r²SCAN gives an O atom (bonded to 2 In and 1 Ga at 1.83 to 2.11 Å) in low-density a-InGaZnO<sub>4</sub> (ρ = 5.53 g/cm³) (defect-free, melt-quenched sample 7) (remark: such values missed their lab check; a learned potential made the glass) a quadrupole coupling C_Q of ¹⁷O of 4.62 MHz and a field-gradient asymmetry η of 0.27.